Task: estimate the BEEF-vdW on rescaled rev-vdW-DF2 geometries result for a single Mo-for-Si substitution 3.1 Å beneath the terminating Ni layer of δ-Ni2Si(100) (shortest axis b, longest axis c) (remark: the same calculation in rev-vdW-DF2 missed its lab check on pure metals; the clean slab may be magnetic).
Answer: substitution energy E_sub (Mo on the Si site, elemental solid reference states) 2.81 eV